First-principles data

Calculations on the reaction [C8H18O3P]* + Ru(tmm)(CO)3 → [C8H18O3P]Ru(tmm)(CO)2* + CO (Ru(tmm)(CO)3 = tricarbonyl(trimethylenemethane)ruthenium) at a full inhibitor layer of octylphosphonic acid (bound by OctPO3H2 → PC8H18O3* + ½ H2; 5.0 per nm²) on clean TiN(100) surface (1.78 nm² surface unit cell, gas-phase pressure of 10 Pa) with transition-state theory on r2SCAN+rVV10 (remark: not checked against measurements; from a constrained structure, not a true saddle; the final products' energy is unknown; with estimated vibrations) yield a log₁₀ of the net reaction rate per surface site (s⁻¹) at 150 °C, side reactions ignored of -47.3, a log₁₀ of the net reaction rate per surface site (s⁻¹) at 250 °C, side reactions ignored of -38.7 and a log₁₀ of the net reaction rate per surface site (s⁻¹) at 350 °C, side reactions ignored of -32.9.
With transition-state theory on r2SCAN+rVV10, we obtain for the reaction C6H15Si* + H2 → C6H16Si + H* at a full inhibitor layer of butyl(dimethylamino)dimethylsilane (bound by SiMe2(nBu)(NMe2) + H* → SiC6H15* + C2H7N; 2.1 per nm²) on amorphous SiO2 surface bearing 4.1 OH groups per nm² (1.45 nm² surface unit cell, gas-phase pressure of 10 Pa) (remark: this method missed its lab check on layers' densities and losses; one patch of a glass that a learned potential made; the slab has a lower form) a log₁₀ of the net reaction rate per surface site (s⁻¹) at 150 °C, side reactions ignored of -28.4, a log₁₀ of the net reaction rate per surface site (s⁻¹) at 250 °C, side reactions ignored of -22.5, a log₁₀ of the net reaction rate per surface site (s⁻¹) at 350 °C, side reactions ignored of -18.6 and a log₁₀ of the net reaction rate per surface site (s⁻¹) at 450 °C, side reactions ignored of -15.7.
With transition-state theory on rev-vdW-DF2//r2SCAN+rVV10, we obtain for the reaction [C2H3O2]* + MoO2Cl2 → Cl* + [C2H3O2]MoO2Cl* at a full inhibitor layer of acetic acid (bound by AcOH → C2H3O2* + ½ H2; 7.2 per nm²) on bare Pt(111) (1.67 nm² cell, gas at 10 Pa) (remark: not checked against measurements; a product has no bond to the surface, and might desorb; the product can fall back, so it assumes a further step that takes 1 s; with estimated vibrations) a log₁₀ of the net reaction rate per surface site (s⁻¹) at 250 °C, side reactions ignored of -12.9, a log₁₀ of the net reaction rate per surface site (s⁻¹) at 400 °C, side reactions ignored of -10.6 and a log₁₀ of the net reaction rate per surface site (s⁻¹) at 550 °C, side reactions ignored of -10.8.
Calculations on the reaction [C2H6N]* + HfCl4 → Cl* + [C2H6N]HfCl3 at a full inhibitor layer of bis(dimethylamino)dimethylsilane (bound by SiMe2(NMe2)2 → SiC4H12N* + C2H6N*; 1.3 per nm²) on clean c-TaN(100), distorted (1.54 nm² surface unit cell, gas-phase pressure of 10 Pa) with transition-state theory on optB88-vdW//r2SCAN+rVV10 (remark: not checked against measurements; from a constrained structure, not a true saddle; in the adsorbed product the ligand only bridges to the surface; its electronic state is in doubt; the ideal slab's distortion is peculiar to this cell; the true top may be higher; with estimated vibrations) yield a log₁₀ of the net reaction rate per surface site (s⁻¹) at 150 °C, side reactions ignored of -3.4, a log₁₀ of the net reaction rate per surface site (s⁻¹) at 250 °C, side reactions ignored of -0.7 and a log₁₀ of the net reaction rate per surface site (s⁻¹) at 350 °C, side reactions ignored of -0.5.
With transition-state theory on optB88-vdW//r2SCAN+rVV10, we obtain for the reaction O-H* + InCp → O-In* + CpH (InCp = (cyclopentadienyl)indium) at a full inhibitor layer of (dimethylamino)trimethylsilane (bound by SiMe3(NMe2) + H* → SiC3H9* + C2H7N; 2.7 per nm²), less one molecule per cell, on amorphous Al2O3 surface bearing 7.2 OH groups per nm² (1.11 nm² surface unit cell, gas-phase pressure of 10 Pa) (remark: not checked against measurements; one patch of a glass that a learned potential made; the slab has a lower form; with estimated vibrations) a log₁₀ of the net reaction rate per surface site (s⁻¹) at 150 °C, side reactions ignored of 4.0, a log₁₀ of the net reaction rate per surface site (s⁻¹) at 250 °C, side reactions ignored of 3.5 and a log₁₀ of the net reaction rate per surface site (s⁻¹) at 350 °C, side reactions ignored of 3.1.
Calculations on the reaction RuO4 → RuO3* + O* at a full inhibitor layer of benzenethiol (bound by PhSH → C6H5S* + ½ H2; 1.9 per nm²), less one molecule per cell, on bare Ru(0001) slab (1.57 nm² surface unit cell, gas-phase pressure of 10 Pa) with transition-state theory on rev-vdW-DF2//r2SCAN+rVV10 (remark: not checked against measurements; from a constrained structure, not a true saddle; its electronic state is in doubt; with estimated vibrations) yield a log₁₀ of the net reaction rate per surface site (s⁻¹) at 150 °C, side reactions ignored of 4.3, a log₁₀ of the net reaction rate per surface site (s⁻¹) at 250 °C, side reactions ignored of 4.3 and a log₁₀ of the net reaction rate per surface site (s⁻¹) at 350 °C, side reactions ignored of 4.2.
With transition-state theory on r2SCAN+rVV10, we obtain for the reaction O-H* + Hf(NMe2)4 → O-Hf(NMe2)3* + HNMe2 (Hf(NMe2)4 = tetrakis(dimethylamido)hafnium) at a full inhibitor layer of imidazole (bound by imidazole + OH* → C3H3N2* + H2O; 3.3 per nm²), less one molecule per cell, on amorphous HfO2 surface bearing 6.7 OH groups per nm² (1.19 nm² surface unit cell, gas-phase pressure of 10 Pa) (remark: not checked against measurements; from a constrained structure, not a true saddle; one patch of a glass that a learned potential made; with estimated vibrations) a log₁₀ of the net reaction rate per surface site (s⁻¹) at 150 °C, side reactions ignored of 4.1, a log₁₀ of the net reaction rate per surface site (s⁻¹) at 250 °C, side reactions ignored of 4.1 and a log₁₀ of the net reaction rate per surface site (s⁻¹) at 350 °C, side reactions ignored of 3.6.
Calculations on the reaction HfCl4 → HfCl3* + Cl* at a full inhibitor layer of ethanol (bound by EtOH → C2H5O* + ½ H2; 4.7 per nm²) on bare Cu(111) slab (1.48 nm² surface unit cell, gas-phase pressure of 10 Pa) with transition-state theory on rev-vdW-DF2//r2SCAN+rVV10 (remark: not checked against measurements; an inhibitor lifts off the surface, over an unknown barrier; from a constrained structure, not a true saddle; includes a rearrangement of the surface; the inhibitors move aside, over an unknown barrier; the top may be a constrained point on the way into the layer; with estimated vibrations) yield a log₁₀ of the net reaction rate per surface site (s⁻¹) at 150 °C, side reactions ignored of -2.6, a log₁₀ of the net reaction rate per surface site (s⁻¹) at 250 °C, side reactions ignored of -2.1 and a log₁₀ of the net reaction rate per surface site (s⁻¹) at 350 °C, side reactions ignored of -1.6.
Calculations on the reaction MoO2Br2 → MoO2Br* + Br* at a full inhibitor layer of (dimethylamino)trimethylsilane (bound by SiMe3(NMe2) → SiC5H14N* + ½ H2; 2.0 per nm²) on bare W(110) slab (1.48 nm² surface unit cell, gas-phase pressure of 10 Pa) with transition-state theory on rev-vdW-DF2//r2SCAN+rVV10 (remark: not checked against measurements; a higher saddle may lie on the way; the product can fall back, so it assumes a further step that takes 1 s; with estimated vibrations) yield a log₁₀ of the net reaction rate per surface site (s⁻¹) at 250 °C, side reactions ignored of -2.4, a log₁₀ of the net reaction rate per surface site (s⁻¹) at 400 °C, side reactions ignored of -1.7 and a log₁₀ of the net reaction rate per surface site (s⁻¹) at 550 °C, side reactions ignored of -1.2.
With transition-state theory on HSE06-D3(BJ)//r2SCAN+rVV10, we obtain for the reaction O-H* + Ru(EtCp)(dmpd) → O-Ru(dmpd)* + EtCpH (Ru(EtCp)(dmpd) = (2,4-dimethylpentadienyl)(ethylcyclopentadienyl)ruthenium) on hydroxylated monoclinic ZrO2(-111), with 4.5 bridging OH per nm² (1.33 nm² cell, gas at 10 Pa) (remark: r2SCAN+rVV10 missed its lab check on sticking probabilities; crowded by its periodic images) a log₁₀ of the net reaction rate per surface site (s⁻¹) at 150 °C, side reactions ignored of -13.8, a log₁₀ of the net reaction rate per surface site (s⁻¹) at 250 °C, side reactions ignored of -10.1, a log₁₀ of the net reaction rate per surface site (s⁻¹) at 350 °C, side reactions ignored of -7.7 and a log₁₀ of the net reaction rate per surface site (s⁻¹) at 450 °C, side reactions ignored of -6.0.
With transition-state theory on r2SCAN+rVV10, we obtain for the reaction CoCp(CO)2 → Co(C5H5)(CO)* + CO* (CoCp(CO)2 = dicarbonyl(cyclopentadienyl)cobalt) at a full inhibitor layer of acetylacetone (enol) (bound by Hacac → C5H7O2* + ½ H2; 2.7 per nm²) on bare Co(0001) (1.47 nm² cell, gas at 10 Pa) (remark: not checked against measurements; from a constrained structure, not a true saddle; the inhibitors move aside, over an unknown barrier; the top may be a constrained point on the way into the layer; with estimated vibrations) a log₁₀ of the net reaction rate per surface site (s⁻¹) at 150 °C, side reactions ignored of -12.9, a log₁₀ of the net reaction rate per surface site (s⁻¹) at 250 °C, side reactions ignored of -10.8 and a log₁₀ of the net reaction rate per surface site (s⁻¹) at 350 °C, side reactions ignored of -9.3.
With transition-state theory on optB88-vdW//r2SCAN+rVV10, we obtain for the reaction Mo(NtBu)2(NMe2)* + H2 → MoH(NtBu)(NHtBu)(NMe2)* on amorphous MoO3 with 4.1 OH per nm² (a model of molybdenum's native oxide), carrying the product of O-H* + Mo(NtBu)2(NMe2)2 → O-Mo(NtBu)2(NMe2)* + HNMe2 (1.46 nm² surface unit cell, gas-phase pressure of 10 Pa) (remark: not checked against measurements; from a constrained structure, not a true saddle; one patch of a glass that a learned potential made; the product can fall back, so it assumes a further step that takes 1 s; with estimated vibrations) a log₁₀ of the net reaction rate per surface site (s⁻¹) at 150 °C, side reactions ignored of -10.4, a log₁₀ of the net reaction rate per surface site (s⁻¹) at 250 °C, side reactions ignored of -7.9, a log₁₀ of the net reaction rate per surface site (s⁻¹) at 350 °C, side reactions ignored of -8.0 and a log₁₀ of the net reaction rate per surface site (s⁻¹) at 450 °C, side reactions ignored of -8.3.
With transition-state theory on rev-vdW-DF2//r2SCAN+rVV10, we obtain for the reaction MoF6 → MoF5* + F* at a full inhibitor layer of acetylacetone (enol) (bound by Hacac → C5H7O2* + ½ H2; 3.3 per nm²) on bare Mo(110) (1.54 nm² cell, gas at 10 Pa) (remark: not checked against measurements; a product has no bond to the surface, and might desorb; each molecule is taken to wait as the bound ion; the adsorbed precursor is ionized, so this holds only at about one per cell; the product can fall back, so it assumes a further step that takes 1 s; with estimated vibrations) a log₁₀ of the net reaction rate per surface site (s⁻¹) at 250 °C, side reactions ignored of -6.4, a log₁₀ of the net reaction rate per surface site (s⁻¹) at 400 °C, side reactions ignored of -4.5 and a log₁₀ of the net reaction rate per surface site (s⁻¹) at 550 °C, side reactions ignored of -5.7.
Calculations on the reaction [C6H5N]H* + MoO2Cl2 → [C6H5N]MoOCl2(OH)* at a full inhibitor layer of aniline (bound by aniline → C6H6N* + H*; 3.6 per nm²) on clean CoSi2(111) surface with Si-Co-Si trilayer termination (1.10 nm² surface unit cell, gas-phase pressure of 10 Pa) with transition-state theory on optB88-vdW//r2SCAN+rVV10 (remark: not checked against measurements; an unconfirmed saddle; the product can fall back, so it assumes a further step that takes 1 s; with estimated vibrations) yield a log₁₀ of the net reaction rate per surface site (s⁻¹) at 250 °C, side reactions ignored of -11.8, a log₁₀ of the net reaction rate per surface site (s⁻¹) at 400 °C, side reactions ignored of -12.3 and a log₁₀ of the net reaction rate per surface site (s⁻¹) at 550 °C, side reactions ignored of -12.7.
Calculations on the reaction [C6H6N]* + Ru(tmm)(CO)3 → [C6H6N]Ru(tmm)(CO)2* + CO (Ru(tmm)(CO)3 = tricarbonyl(trimethylenemethane)ruthenium) at a full inhibitor layer of aniline (bound by aniline + OH* → C6H6N* + H2O; 3.6 per nm²), less one molecule per cell, on model of the native oxide film on cobalt, wurtzite CoO(0001) with bridging OH at a surface density of 5.7 nm⁻² (1.40 nm² surface unit cell, gas-phase pressure of 10 Pa) with transition-state theory on rev-vdW-DF2//r2SCAN+rVV10 (remark: not checked against measurements; a higher saddle may lie on the way; from a constrained structure, not a true saddle; its electronic state is in doubt; other bonds change too; the constraint may raise the top; this method nearly closes the oxide's gap; with estimated vibrations) yield a log₁₀ of the net reaction rate per surface site (s⁻¹) at 150 °C, side reactions ignored of -40.1, a log₁₀ of the net reaction rate per surface site (s⁻¹) at 250 °C, side reactions ignored of -32.8 and a log₁₀ of the net reaction rate per surface site (s⁻¹) at 350 °C, side reactions ignored of -27.8.
With transition-state theory on optB88-vdW//r2SCAN+rVV10, we obtain for the reaction [C4H9S]* + Hf(NMe2)4 → NMe2* + [C4H9S]Hf(NMe2)3 (Hf(NMe2)4 = tetrakis(dimethylamido)hafnium) at a full inhibitor layer of butanethiol (bound by BuSH → C4H9S* + H*; 2.5 per nm²), less one molecule per cell, on clean TiC(100) surface (1.21 nm² surface unit cell, gas-phase pressure of 10 Pa) (remark: not checked against measurements; crowded by its periodic images; from a constrained structure, not a true saddle; the separated products may be too high; with estimated vibrations) a log₁₀ of the net reaction rate per surface site (s⁻¹) at 150 °C, side reactions ignored of -13.5, a log₁₀ of the net reaction rate per surface site (s⁻¹) at 250 °C, side reactions ignored of -7.0 and a log₁₀ of the net reaction rate per surface site (s⁻¹) at 350 °C, side reactions ignored of -4.2.
Calculations on the reaction MoCl5 → MoCl4* + Cl* at a full inhibitor layer of aniline (bound by aniline → aniline*; 1.3 per nm²), less one molecule per cell, on bare Ir(111) (1.59 nm² cell, gas at 10 Pa) with transition-state theory on optB88-vdW//r2SCAN+rVV10 (remark: not checked against measurements; the product can fall back, so it assumes a further step that takes 1 s; with estimated vibrations) yield a log₁₀ of the net reaction rate per surface site (s⁻¹) at 250 °C, side reactions ignored of 0.5, a log₁₀ of the net reaction rate per surface site (s⁻¹) at 400 °C, side reactions ignored of 0.6 and a log₁₀ of the net reaction rate per surface site (s⁻¹) at 550 °C, side reactions ignored of 0.6.
Calculations on the reaction hexyne → C6H10* (in which the surface's O-H bond parts; hexyne = 3-hexyne) on native-oxide model for ruthenium consisting of a disordered RuO2 layer on Ru(0001) with 3.8 OH per square nanometre (1.57 nm² surface unit cell, gas-phase pressure of 10 Pa) with transition-state theory on optB88-vdW//r2SCAN+rVV10 (remark: r2SCAN+rVV10 missed its lab check on sticking probabilities; its electronic state is in doubt; one patch of a glass that a learned potential made; the saddle covers only part of the step) yield a log₁₀ of the net reaction rate per surface site (s⁻¹) at 150 °C, side reactions ignored of 3.0, a log₁₀ of the net reaction rate per surface site (s⁻¹) at 250 °C, side reactions ignored of 2.3, a log₁₀ of the net reaction rate per surface site (s⁻¹) at 350 °C, side reactions ignored of 1.8 and a log₁₀ of the net reaction rate per surface site (s⁻¹) at 450 °C, side reactions ignored of 1.4.
With transition-state theory on optB88-vdW//r2SCAN+rVV10, we obtain for the reaction Si-H* + NiCp2 → Si-Ni(C5H5)* + CpH (NiCp2 = bis(cyclopentadienyl)nickel) on Si(100)-2×1:H, with a single H on every dimer atom (1.18 nm² surface unit cell, gas-phase pressure of 10 Pa) (remark: r2SCAN+rVV10 missed its lab check on sticking probabilities; a spin crossing wasn't calculated; its electronic state is in doubt) a log₁₀ of the net reaction rate per surface site (s⁻¹) at 150 °C, side reactions ignored of -2.2, a log₁₀ of the net reaction rate per surface site (s⁻¹) at 250 °C, side reactions ignored of -1.9, a log₁₀ of the net reaction rate per surface site (s⁻¹) at 350 °C, side reactions ignored of -1.7 and a log₁₀ of the net reaction rate per surface site (s⁻¹) at 450 °C, side reactions ignored of -1.6.